Simulation summary

formula & case & theory & remark & uncorrected N-exchange energy of the interface with respect to the stoichiometric interface, N2 and O2 at 0 K [eV per N replaced] \\
\hline
short-circuited TiN(111)/Al0.67Sc0.33N(0001)/TiN(111) capacitor with a wurtzite film and Ti-terminated electrodes & 8 cation planes thick, ordered alloy with zigzag chains of the rarer cation, rock-salt TiN strained to fit the film, abrupt single-domain model, with 1/3 N removed and 1/3 O added for each outermost cation at its top interface, polarized toward the top interface & PBEsol with a finer k-mesh on r2SCAN+rVV10 geometries & not checked against measurements; the electrode is strained by up to 5.6%; includes any change in the interface's reconstruction & -3.04 \\